Computed values

Compound & Symmetry & Method & E_f [eV/atom] \\
\hline
K3BaSe2Br & P4/mmm & rev-vdW-DF2 & -1.53 \\